According to Boltzmann equation in PET-OMat, on a structure that the potential relaxed and DFT didn't, MgO in Fm-3m (temperature: 300) has an average κL at room temperature (MLIP, BTE) of 44.60 W m-1 K-1, a lattice thermal conductivity (LTC) along the highest-LTC direction, MLFF-based BTE, 300 K of 44.60 W m-1 K-1, a κL along the lowest-κ direction at room temperature (MLIP, BTE) of 44.60 W m-1 K-1, a κL,max/κL,min at room temperature (MLIP, BTE) of 1.00, an isotopically pure mean κL at room temperature (MLIP, BTE) of 49.27 W m-1 K-1 and a mean frequency-normalised phonon linewidth at room temperature from MLIP-based Boltzmann transport of 0.94 %. As measured, MgO (Fm-3m) has a thermal conductivity of 36 W/(m K) (cubic).
According to HSE, AgCd2InSb4 in Pc has a computed min. direct gap of 0.24 eV.
According to r2SCAN+U, NiTiO4 in I41md has an atomic volume of 9.6 Å3/atom.
According to r2SCAN+rVV10, Li3Se4 in C2 has a D_calc of 3.75 g/cm³, a signed distance to the hull of all other phases (positive above) of 57 meV per atom and an E_coh of 3.10 eV per atom.
According to r2SCAN+U, Ba2MnTiO6 in Fm-3m has an atomic volume of 12.3 Å3/atom.
According to r²SCAN, Hf3H8 in R-3m has a formation enthalpy of -0.42 eV per atom.
At the Boltzmann equation in r2SCAN+rVV10 level, CsRb2VTe4 in Cmc21 shows an off-diagonal share of the phonon thermal conductivity at room temperature (r2SCAN including dispersion interactions) of 32 %, a highest-to-lowest directional ratio of lattice thermal conductivity κl at room temperature obtained by solving the BTE with r2SCAN force constants of 1.30, a minimum over directions of the lattice thermal conductivity κl at room temperature from r2SCAN Boltzmann transport of 0.30 W m-1 K-1, a mode-averaged phonon linewidth normalized by frequency at room temperature in r2SCAN with van der Waals corrections of 5.1 % and a Tr(κL)/3 at room temperature from DFT (r2SCAN) and the Boltzmann transport equation of 0.33 W m-1 K-1.
According to r²SCAN, a (100) slab of Na12MgZn12In4Ge16 in I-43m (remark: perhaps lowered by a distortion) has a surface energy σ of 0.31 J m-2.
At the HSE level, CuGaOS in P21/c shows a computed energy gap of 1.48 eV.
At the r²SCAN level, Se2S in C2 shows a modulus of elasticity in shear of 7 GPa and a Young's modulus (Y) of 17 GPa.
According to r²SCAN, Bi2Te in P-3m1 (remark: only rough, in a semimetal) has a middle principal plasma frequency normalised by the highest of 1.
According to HSE, KP3 in R3 has a computed energy gap of 2.75 eV.
According to r²SCAN, NaY4BiTe4 in R-3m has an electron-phonon resistivity at 300 K of 60.1 micro-ohm cm.
According to Boltzmann equation in r2SCAN, KCaI3 in R3c (temperature: 300) has a mean phonon Γ/ω at room temperature (r2SCAN BTE) of 8.80 %.
At the r2SCANh level, HgAlAsTe in Pmm2 shows a formation enthalpy of -0.36 eV per atom.
At the r²SCAN level, AgGaSi2P4 in I-4 shows a modulus of elasticity in shear of 53 GPa and a Young's modulus (Y) of 134 GPa.
At the r2SCAN with the gap of HSE06, with independent particles level, MgHf2RhPt2Sb3 in P3m1 shows a film extinction coefficient at 365 nm of 2.29 and a n (film, λ = 365 nm) of 3.83.
According to HSE06 with independent particles, Cd2TaNbO6 in P3 (wavelength: 589) has a HSE06 absorption coefficient at 589 nm of 0 per μm, an ion-clamped IPA dielectric constant computed on HSE06 bands of 4.06 and an Abbe number from the HSE06 band structure of 10.1.
According to r²SCAN, the (110) surface of AgInS2 in Pna21 has a surface energy σ of 0.43 J m-2.
According to HSE, WFe2Zn in Fm-3m has a computed energy gap of 0.00 eV.
At the r2SCAN+rVV10 level, a (40-41) slab of Ag3Au3Ge10P12 in R3m (remark: may be polar) shows a surface energy σ of 1.04 J m-2.
According to r²SCAN, a (210) slab of Lu2CN in P4/mmm has a surface energy σ of 1.37 J m-2.
At the r2SCAN+rVV10 level, CsTlAg2Mn6Te8 in Pmc21 shows a net magnetization of 0.00 μB/atom.
At the r²SCAN level, RbBiO2 in C2/c shows an ion-clamped dielectric constant (r²SCAN) of 3.85.